Crystal & Space group & Method & Remark & Formation energy from the elements [eV per atom] \\
\hline
Al$_{2}$RuZr & Cmcm & MS2 & doubtful: it includes the strain energy of another functional's geometry & -0.52 \\
CdBeGeO$_{4}$ & I$\bar{4}$ & DFT-LDA & - & -2.11 \\
AgCuSi & F-43m & r2SCAN+D3(BJ) & - & 0.25 \\
AgCuHgGeSe4 & I-4 & GGA-PBEsol & - & -0.20 \\